Calculated properties

[r2SCAN] underdense amorphous InGaZnO4 of density 5.24 g/cm³, Zn atom (bonded to 3 O; to 4 O without the defect; 2.66 Å from the defect) at an O vacancy (charge 0; the missing O was bonded to 1 In and 3 Zn; nearest metals Zn at 1.8 Å, In at 1.9 Å, Zn at 2.3 Å and Zn at 2.7 Å) (remark: not checked against measurements; a learned potential made the glass; with the core hole its sign may differ): initial-state chemical shift of the Zn 1s binding energy from its mean in the defect-free film = 0.23 eV, initial-state Zn 1s core-level binding energy shift relative to the same atom in the defect-free structure = 0.72 eV